First-principles data

Task: estimate the PBEsol on HSE06 geometries result for a Si-for-Hf substitution paired with Cu at an interstitial site in baddeleyite-type HfO2 (charge 0, spin 1/2, about C1 symmetry, nucleus: O with 1 Si at 1.64 Å and 2 Hf at 2.08 to 2.19 Å, 3.1 Å from the atom with the most spin).
Answer: isotropic part of the ¹⁷O hyperfine tensor -35.7 MHz, ¹⁷O dipolar hyperfine coupling T (A∥ = a_iso + 2T) -5.33 MHz, nuclear quadrupole coupling constant of ¹⁷O -2.58 MHz and N↑ − N↓ in the atom's Voronoi cell 0.034 electrons

Q: What does PBEsol on HSE06 geometries give for a S-for-O substitution in monoclinic ZrO2 (P2_1/c) (charge -1, spin 1/2, on the O site with 3 Zr at a mean 2.09 Å, about C1 symmetry, nucleus: O with 4 Zr at 2.15 to 2.28 Å, 3.82 Å from the atom with the most spin)?
A: The isotropic part of the ¹⁷O hyperfine tensor is 0.14 MHz, the ¹⁷O dipolar hyperfine coupling T (A∥ = a_iso + 2T) is -2.24 MHz, the nuclear quadrupole coupling constant of ¹⁷O is -0.43 MHz and the N↑ − N↓ in the atom's Voronoi cell is 0.021 electrons.

Q: What does r²SCAN on HSE06 geometries give for a Cl-for-O substitution paired with an O self-interstitial in alpha-Al2O3 (charge 0, spin 1/2, about C1 symmetry, nucleus: O with 4 Al at 1.78 to 2.03 Å, 2.2 Å from the atom with the most spin) (remark: this charge is never the stable one; in a test radical the isotropic part was over 25% off the all-electron value)?
A: The isotropic part of the ¹⁷O hyperfine tensor is -26.1 MHz and the ¹⁷O dipolar hyperfine coupling T (A∥ = a_iso + 2T) is -6.69 MHz.